Calculated properties

With r2SCAN+U, we obtain for ZnNpF6 (space group Fm-3m) a sizes of spin moments (with spin-orbit coupling, Np) of 2.46 μB and a net spin moment (with spin-orbit coupling) of 2.87 μB per formula unit.